First-principles data

| compound | symmetry | theory | result |
|---|---|---|---|
| K2La2O(BO3)2 | P21/c | DFT-r2SCAN | number of electrons in occupied 3p states per K atom 6.0; K 3p-band center vs. VBM (occupied states) -12.16 eV; number of electrons in occupied 5d states per La atom 1.1; La 5d-band center vs. VBM (occupied states) -2.43 eV; number of electrons in occupied 4f states per La atom 0.2; La 4f-band center vs. VBM (occupied states) -1.37 eV |
| KGeIO6 | P312 | DFT-r2SCAN | E_f -1.16 eV atom⁻¹ |
| C7H15NO3 | P21 | DFT-HSE06 | theoretical Eg (direct) 6.87 eV; theoretical band gap with SOC 6.86 eV |
| RbCu4Se3 | P4/mmm | DFT-r2SCAN | average QTAIM charge of Rb 0.80 e; average QTAIM charge of Cu 0.41 e; average QTAIM charge of Se -0.82 e |
| C7H10N2O6 | P21 | r²SCAN+rVV10 | energy above hull (E_hull) 189 meV atom⁻¹; cohesion energy 4.74 eV atom⁻¹; theoretical density 1.66 g/cm^3 |
| TiNb5C4 | C2/m | DFT-r2SCAN | number of electrons in occupied 3d states per Ti atom 2.7; EF-referenced center of mass of the occupied Ti 3d partial DOS -3.38 eV; number of electrons in occupied 4d states per Nb atom 4.0; EF-referenced center of mass of the occupied Nb 4d partial DOS -2.90 eV; number of electrons in occupied 2p states per C atom 3.2; EF-referenced center of mass of the occupied C 2p partial DOS -4.11 eV |
| BaZnBi3 | Pmn21 | r²SCAN+rVV10 | plasma energy 3.38 eV; vF,rms 6.41 ×10⁵ m/s; ρλ 28.8 ×10⁻¹⁶ Ω m²; minimum plasma frequency 2.74 eV; highest plasma frequency ωp in any direction 4.31 eV; resistivity × MFP along the best axis 18.3 ×10⁻¹⁶ Ω m² |
| K2Co(SeO4)2·2H2O | P-1 | r²SCAN+U | mean combined spin moment of each Co atom and the polarization it induces 3 μ_B |
| YGa2Al | Cmcm | DFT-r2SCAN | reflectance at 450 nm 60 %; reflectance at 550 nm 60 %; reflectance at 633 nm 62 %; reflectance at 650 nm 62 % |
| Cs2VTeSe2 | C2/m | r²SCAN+rVV10 | cell volume per atom 38.8 Å³ per atom |
| Pd2PtZn2 | Cmmm | DFT-r2SCAN | theoretical VBM–CBM gap 0.00 eV |
| Er2O2Se | P-3m1 | DFT-r2SCAN | G-modulus 72.9 GPa; E-modulus 184 GPa; Poisson's coefficient ν 0.26; theoretical density 8.90 g/cm^3; bulk modulus 127 GPa; AU 0.09 |